Crystal, System, Functional, Remark, Energy change on moving the solute from an interstitial site in bulk W to the most stable segregation site [eV]
bcc W Σ5 (310)[001] symmetrical tilt grain boundary with C impurity, 1 solute atom per 0.79 nm², DFT-PBEsol, the same calculation in r2SCAN missed its lab check, -2.89